DFT results

AgTl2TaO4 in Cm | GGA-PBEsol | formation energy -1.5 eV/atom
tetragonal Sn₃GeO₈ in P4̄m2, #115 | r²SCAN+D3(BJ)-ATM (remark: without LO-TO splitting) | highest zone-center phonon 798 cm-1
Ga4PAs3 in P-4m2 | GGA-PBEsol (remark: without LO-TO splitting) | highest zone-center phonon 348 cm-1
Sr2PdPtGe6 in Amm2 | PET-OMAD-S (machine-learned potential) (remark: without LO-TO splitting) | highest zone-center phonon 236 cm-1